First-principles data

## MgLaCuGa2 (I-4m2)
r²SCAN results
cell volume per atom: 20.4 A^3/atom

## tetragonal Bi₄Ti (P4/mcc, No. 124)
PET-OMat-S (machine-learned potential) results
remark: doubtful: it relaxed to a cell whose proportions differ from the given one's by over 8%
cell volume per atom: 30.8 A^3/atom